First-principles data

Calculations on the reaction Al(CH3CH(CH2)CH3)2(Cp)* → Al(CH3CH(CH2)CH3)(Cp)* + CH3CH(CH2)CH3* on Al-terminated γ-TiAl(110) with RPBE//rev-vdW-DF2 (remark: the saddle has no imaginary mode on a rigid slab) yield a transition-state energy relative to the gas-phase reactant of 0.90 eV.
Calculations on Sr_Hf in ordered Hf0.5Zr0.5O2 [Pc, No. 7] (ordered alloy, lowest-energy configuration for each charge state) with DD-r2SCAN (remark: not checked against measurements) yield a lowest eigenvalue of the elastic dipole tensor in charge state 0 (positive for lattice expansion) of 15.9 eV, a second-largest principal component of the elastic dipole tensor for charge state 0 (positive if the defect expands the lattice) of 19.1 eV and an elastic dipole tensor, max. principal value (q = 0, > 0 for expansion) of 25.9 eV.
Calculations on H atom transfer from adsorbed Ru(C2H5)Cl(CO)3 to the Al-terminated RuAl(100) surface, leaving Ru(C2H4)Cl(CO)3* with rev-vdW-DF2 yield a C–H distance in the transition state, breaking bond of 1.58 angstrom, an imaginary frequency of the transition state (magnitude, rigid slab) of 1405 1/cm, a Q_ads^TS (Bader, net) of -2.35 e and a zero-point vibrational energy correction to the forward reaction barrier of -0.20 eV.
With a collision-limit estimate on ωB97M-V//PBE0-D3(BJ), we obtain for the gas-phase reaction AlMe2(CH2Ph) → AlMe2 + CH2Ph (remark: not checked against measurements) an upper bound on log10(k∞/s⁻¹) at 200 °C of -14.7, an upper bound on log10(k∞/s⁻¹) at 300 °C of -8.8 and an upper bound on log10(k∞/s⁻¹) at 400 °C of -4.6.
With rev-vdW-DF2//r2SCAN+rVV10, we obtain for ZnEt2 adsorbed on bare MgO(100) (molecular adsorption, coverage 0.71 nm⁻²) (remark: not checked against measurements) an Ead (negative values indicate attraction to the surface) of -0.62 eV.
Calculations on Ni_Si in 4H-SiC [P63mc, No. 186] (4H polytype, charge -1, spin 3/2, on the hexagonal site of Si, about C3v symmetry, nucleus: C with 3 Si at 1.85 Å and 1 Ni at 1.98 Å, 1.98 Å from the atom with the most spin, mean of 3 alike) with PBEsol on HSE06 geometries yield an isotropic ¹³C hyperfine coupling constant of 11.5 MHz, a ¹³C anisotropic hyperfine parameter b (A∥ = a + 2b) of 6.14 MHz and a local spin population from Voronoi analysis of 0.240 electrons.
With r2SCAN+rVV10, we obtain for the reaction AlBr* + F* + SiBr4(g) → AlBr2* + SiFBr3(g) at a top Al atom (originally bonded to 2 O and 2 F) on amorphous Al2O3 surface with an F coverage of 7.2 nm⁻² (1.11 nm² surface cell) (remark: not checked against measurements; a state may be metastable; one patch of a glass that a learned potential made; the surface is metastable, as it has a lower form) a reaction energy ΔE for taking up the ligand of -0.14 eV.
With DFT-r2SCAN, we obtain for an O atom (bonded to 4 Zn; 2.48 Å from the defect) at an O vacancy holding two H (charge +2; as one H on metal and a hydroxyl; the missing O was bonded to 1 In, 1 Ga and 2 Zn; nearest metals Ga at 1.7 Å, Zn at 2.1 Å, Zn at 2.3 Å, In at 2.8 Å and Ga at 3.5 Å) in a-InGaZnO (In:Ga:Zn = 1:3:2) (remark: such values missed their lab check; a learned potential made the glass) a ¹⁷O C_Q of 3.07 MHz and an asymmetry parameter η of the electric field gradient tensor of 0.32.
With r2SCAN+rVV10, we obtain for Y-doped wurtzite GaN with Y on 8.33% of cation sites ((0001) film, in-plane biaxial strain -1%, a single quasi-random Ga44Y4N48 configuration) a crystal density of 6.095 g cm⁻³, an effective polar phonon frequency perpendicular to c of 548 1/cm and an ω_eff,∥ of the polar phonons (∥ c) of 509 1/cm.
With r2SCAN+rVV10, we obtain for the reaction Ge-O + H2 → Ge-H + H-O of one molecule with one Ge-O bond in amorphous GeO2 (at one 1.77 Å bond picked for a low transition state and for a low product, with the attacked Ge bonded to 4 O, and the leaving O to 2 Ge at an angle of 114° to the bond) (remark: a learned potential made the glass; reducing the cations instead may be far more favourable) a theoretical electronic gap of the cell at k = 0 in the transition state (TS) of 3.19 eV and a theoretical zone-center band gap of the reacted supercell of 3.39 eV.
Calculations on an O atom (bonded to 2 In, 1 Ga and 1 Zn; 3.86 Å from the defect) at an O vacancy (charge +2; the missing O was bonded to 1 In and 3 Zn; nearest metals Zn at 2.0 Å, Zn at 2.1 Å, In at 2.3 Å, Zn at 2.6 Å and In at 3.2 Å) in amorphous form of InGaZnO4 with HSE06 on r2SCAN geometries (remark: such values missed their lab check; a learned potential made the glass) yield a ¹⁷O C_Q of 1.58 MHz.
Calculations on adsorbed cyclo-C(CH3)CH2CH2CHCH on the (211) surface of rhodium with rev-vdW-DF2 yield a nearest surface Rh distance from adsorbate C of 2.11 angstrom and a longest intra-adsorbate C-C bond length of 1.55 angstrom.
Calculations on the gas-phase reaction Zr(NH2)3(NMe2) → Zr(NH2)2(NMe2) + NH2 with PBE0-D3(BJ) yield a Zr-N bond length to the leaving ligand in the reactant of 2.056 angstrom, a total Wiberg-Mayer bond index to the leaving ligand of 0.99, a relaxed stretching force constant of the bond being broken of 276 N/m, a Σq_Bader over the atoms of the leaving ligand, reactant state of -0.63 e and a non-ZPE-corrected dissociation energy to fragments in their unrelaxed geometries of 438 kJ mol⁻¹.
Calculations on a C atom (bonded to 3 H and O) of intact adsorbed MeOH on bare Ge(100), with buckled dimers (p(2×2)) (coverage 0.78 per nm²) with PBEsol ΔSCF on r2SCAN+rVV10 geometries (remark: less sure, as electrons probably drifted into a level that the hole pulls down) yield an EB(C 1s) (adsorbate-free surface E_vac = 0, calibrated to one experimental line) of 291.56 eV.
Calculations on a 5-layer stack of BN in Ab Bc Ab Bc Ca stacking (stacking order: bottom → top, anions: uppercase) with rev-vdW-DF2 (remark: not checked against measurements) yield an interlayer spacing between layers 1 and 2 from the bottom (nearest atomic planes) of 3.272 angstrom, an interlayer spacing between layers 2 and 3 from the bottom (nearest atomic planes) of 3.258 angstrom, an interlayer spacing between layers 3 and 4 from the bottom (nearest atomic planes) of 3.259 angstrom and an interlayer spacing between layers 4 and 5 from the bottom (nearest atomic planes) of 3.272 angstrom.
With RPBE, we obtain for a single Mo adatom on Co(0001) with 0.25 ML Sn substituted into the top layer (remark: the adatom is metastable, as it's lower once it enters or rearranges the surface; the added element's arrangement is assumed) a place-exchange energy with a surface atom of -1.328 eV.
With RPBE, we obtain for a N monomer on Ni(111) a distance to the closest Ni atom at the transition state for the easiest surface hop of 1.73 angstrom, a height above the topmost atom of the clean surface at the saddle point of the lowest-barrier hop of 0.93 angstrom, a Bader charge at the saddle point of the lowest-barrier hop of -0.87 e and an adatom spin moment magnitude (Hirshfeld) at the lowest-barrier hopping saddle point of 0.01 μ_B.
With PW6B95-D3(BJ)//ωB97X-D3(BJ), we obtain for the product complex of the gas-phase ligand exchange Al(CH3)2Cl + AlH3 → AlH(CH3)Cl + AlH2(CH3) (singlet) (remark: not checked against measurements) an enthalpy relative to the separated reactants at 298 K of -137.2 kJ mol⁻¹.
With ωB97M-V/SMD//B3LYP-D4, we obtain for the fourth transition state in the aqueous cleavage of the Si-N bond of Si(NH2)3-N(CH3)SiH3 (a cluster model of SiCN) by OH⁻ (3 further explicit waters, etchant at 1 mol/L, associative path; at this point: Si-N breaks and 2 H transfers) a WBI of the Si–N bond to the leaving group of 0.31, an IAO-derived charge of the silicon center of 1.72 e and an IAO charge q(N) of the leaving atom of -0.79 e.
With HSE06 on r2SCAN geometries, we obtain for an O atom (neighbours Zn at 1.85 Å (which has 4 O), In at 2.13 Å (6 O), In at 2.19 Å (6 O); 3.82 Å from the defect) at an O vacancy (charge 0; the missing O was bonded to 4 In; nearest metals In at 1.7 Å, In at 2.2 Å, In at 2.3 Å, In at 2.6 Å and Zn at 3.1 Å) in amorphous In-Zn oxide (In:Zn = 1:1) (remark: such values missed their lab check; a learned potential made the glass; includes a lasting rearrangement of the glass) a ¹⁷O C_Q of 2.51 MHz and an asymmetry parameter η of the electric field gradient tensor of 0.45.
Calculations on Ga on N's site in wurtzite GaN [P63mc] (charge +2, spin 1, about C3v symmetry, nucleus: N with 4 Ga at 1.91 to 1.96 Å, 3.28 Å from the atom with the most spin, mean of 6 alike) with r2SCAN on HSE06 geometries yield a quadrupolar coupling constant CQ for nitrogen-14 of 0.50 MHz and a local spin population from Voronoi analysis of 0.080 electrons.
With DFT-PBEsol, we obtain for the open step edge parallel to [1-100] between (0001) terraces of Ru [P63/mmc, No. 194] (stepped (11-26) face without reconstruction, monolayer steps, 4.0 Å terrace width, two alternating steps averaged, mean of the 8-coordinate Ru atoms counting bonds up to 3.15 Å) an atomic shift from the bulk-truncated position perpendicular to the vicinal plane (positive toward the vacuum) of -0.09 angstrom, an average bond length change relative to bulk of -2.1 % and an occupied d-band center relative to the Fermi level of -2.74 eV.
Calculations on an inhibitor layer of ethanol (bound by EtOH + OH* → C2H5O* + H2O) on OH-terminated amorphous SiO2 (4.1 OH nm⁻²) (1.45 nm² supercell) with ωB97M-V//r2SCAN+rVV10 (remark: r2SCAN+rVV10 missed its lab check on layers' densities and losses; one patch of a glass that a learned potential made; the slab has a lower form; this layer may not form) yield a saturation coverage, until sites run out or further molecules gain over 0.5 eV less than the first of 3.4 molecules per nm².
Calculations on a F_O-V_Zn pair in zincite (ZnO) (charge +1, spin 1, about Cs symmetry, nucleus: Zn with 4 O at 1.94 to 2.00 Å, 2.0 Å from the atom with the most spin, mean of 2 alike) with DFT-HSE06 yield an eQV_zz/h (⁶⁷Zn) of 16.7 MHz, a ηQ of 0.32, a local spin population from Voronoi analysis of 0.005 electrons, a local s-channel spin population (PAW-sphere projection) of -0.005 electrons, a spin-up minus spin-down p occupation in the atom's PAW sphere of -0.006 electrons and an atomic d spin population ρd (PAW sphere) of 0.016 electrons.